r2SCAN gives Cu$_{4}$Au$_{3}$Ga$_{2}$ (C2/m) a mean Bader basin volume (Cu) of 11.8 Å³, a mean Bader basin volume (Au) of 19.0 Å³ and a mean Bader basin volume (Ga) of 12.3 Å³.

r²SCAN+rVV10 gives TlAs$_{4}$O$_{6}$Br (P6/mmm) a mean Bader basin volume (Tl) of 28.9 Å³, a mean Bader basin volume (As) of 15.6 Å³, a mean Bader basin volume (O) of 14.6 Å³ and a mean Bader basin volume (Br) of 35.6 Å³.

r²SCAN+rVV10 predicts that KTl$_{3}$Cl$_{4}$ (Cmmm) has a mean Bader basin volume (K) of 21.3 Å³, a mean Bader basin volume (Tl) of 32.2 Å³ and a mean Bader basin volume (Cl) of 34.0 Å³.

r²SCAN+rVV10 gives C$_{5}$H$_{9}$LiO$_{2}$ (P2$_{1}$/c) a mean Bader basin volume (Li) of 3.0 Å³, a mean Bader basin volume (H) of 7.3 Å³, a mean Bader basin volume (C) of 8.1 Å³ and a mean Bader basin volume (O) of 16.7 Å³.

r2SCAN predicts that Cr$_{3}$FeAl$_{2}$ (P4mm) has a mean Bader basin volume (Cr) of 13.9 Å³, a mean Bader basin volume (Fe) of 15.2 Å³ and a mean Bader basin volume (Al) of 11.0 Å³.

r2SCAN predicts that Hf$_{4}$SnC$_{2}$Bi (P$\bar{6}$m2) has a mean Bader basin volume (Hf) of 13.9 Å³, a mean Bader basin volume (Sn) of 28.3 Å³, a mean Bader basin volume (C) of 14.6 Å³ and a mean Bader basin volume (Bi) of 28.9 Å³.

r2SCAN gives Zr$_{2}$NiAl (P$\bar{1}$) a mean Bader basin volume (Zr) of 16.8 Å³, a mean Bader basin volume (Ni) of 20.6 Å³ and a mean Bader basin volume (Al) of 17.3 Å³.

r2SCAN predicts that SrAuF$_{6}$ (C2/m) has a mean Bader basin volume (Sr) of 16.7 Å³, a mean Bader basin volume (Au) of 13.3 Å³ and a mean Bader basin volume (F) of 13.9 Å³.

r2SCAN predicts that Mg$_{4}$AuSn (R$\bar{3}$m) has a mean Bader basin volume (Mg) of 8.2 Å³, a mean Bader basin volume (Au) of 53.0 Å³ and a mean Bader basin volume (Sn) of 56.9 Å³.

r2SCAN predicts that ZrCo3 (R-3m) has a mean Bader basin volume (Zr) of 13.7 Å³ and a mean Bader basin volume (Co) of 13.2 Å³.

r²SCAN+rVV10 gives C$_{5}$H$_{6}$Br$_{2}$S$_{5}$ (P$\bar{1}$) a mean Bader basin volume (C) of 10.3 Å³, a mean Bader basin volume (H) of 6.4 Å³, a mean Bader basin volume (S) of 23.0 Å³ and a mean Bader basin volume (Br) of 36.3 Å³.

r2SCAN gives Ti$_{2}$Ta$_{3}$Rh (C2/m) a mean Bader basin volume (Ti) of 11.1 Å³, a mean Bader basin volume (Ta) of 19.1 Å³ and a mean Bader basin volume (Rh) of 20.9 Å³.

r²SCAN+rVV10 gives C$_{6}$H$_{9}$Br$_{2}$IN$_{2}$ (P$\bar{1}$) a mean Bader basin volume (C) of 9.6 Å³, a mean Bader basin volume (H) of 5.2 Å³, a mean Bader basin volume (N) of 14.7 Å³, a mean Bader basin volume (I) of 42.0 Å³ and a mean Bader basin volume (Br) of 38.7 Å³.

r2SCAN predicts that MnCoRuZn (F$\bar{4}$3m) has a mean Bader basin volume (Mn) of 10.5 Å³, a mean Bader basin volume (Co) of 12.1 Å³, a mean Bader basin volume (Ru) of 16.8 Å³ and a mean Bader basin volume (Zn) of 11.0 Å³.

r2SCAN predicts that Sr$_{2}$Zn$_{5}$Ge$_{3}$ (Ibam) has a mean Bader basin volume (Sr) of 18.8 Å³, a mean Bader basin volume (Zn) of 17.5 Å³ and a mean Bader basin volume (Ge) of 24.7 Å³.

r2SCAN gives MgHf5Zn6 (Immm) a mean Bader basin volume (Mg) of 5.9 Å³, a mean Bader basin volume (Hf) of 16.8 Å³ and a mean Bader basin volume (Zn) of 20.0 Å³.

r2SCAN gives TiTa$_{2}$Al (P4/mmm) a mean Bader basin volume (Ti) of 11.4 Å³, a mean Bader basin volume (Ta) of 20.5 Å³ and a mean Bader basin volume (Al) of 15.9 Å³.

r2SCAN gives CrFeCo$_{2}$ (P4/mmm) a mean Bader basin volume (Cr) of 10.2 Å³, a mean Bader basin volume (Fe) of 11.4 Å³ and a mean Bader basin volume (Co) of 12.0 Å³.

r²SCAN+rVV10 predicts that Cs$_{2}$MoO$_{2}$S$_{2}$ (C2/c) has a mean Bader basin volume (Cs) of 36.1 Å³, a mean Bader basin volume (Mo) of 12.8 Å³, a mean Bader basin volume (O) of 18.0 Å³ and a mean Bader basin volume (S) of 35.8 Å³.

r2SCAN gives monoclinic silver(I) thiocyanate a mean Bader basin volume (Ag) of 20.5 Å³, a mean Bader basin volume (C) of 10.1 Å³, a mean Bader basin volume (N) of 17.9 Å³ and a mean Bader basin volume (S) of 22.9 Å³.

r2SCAN gives Ti$_{2}$RuRh$_{9}$ (P4/mmm) a mean Bader basin volume (Ti) of 8.9 Å³, a mean Bader basin volume (Ru) of 13.4 Å³ and a mean Bader basin volume (Rh) of 15.0 Å³.

r2SCAN predicts that In4Sn (C2/m) has a mean Bader basin volume (In) of 26.1 Å³ and a mean Bader basin volume (Sn) of 29.0 Å³.

r2SCAN gives MgRh$_{4}$Zn$_{8}$ (I4/mmm) a mean Bader basin volume (Mg) of 6.6 Å³, a mean Bader basin volume (Rh) of 18.9 Å³ and a mean Bader basin volume (Zn) of 14.4 Å³.

r2SCAN gives Y3Mg3Cu2Ag (P-62m) a mean Bader basin volume (Y) of 18.6 Å³, a mean Bader basin volume (Mg) of 9.3 Å³, a mean Bader basin volume (Cu) of 35.9 Å³ and a mean Bader basin volume (Ag) of 43.1 Å³.